NaSH (P4/nmm) | HSE06 with spin-orbit coupling where it matters, at 300 K | hole density-of-states effective mass (HSE06): 4.05 m_0
TiCu2K2S4 (P4_2/mcm) | MPB, on r2SCAN+rVV10 with the gap of HSE06 | minimum waveguide pitch (two guides, λ = 1310 nm): 1498 nm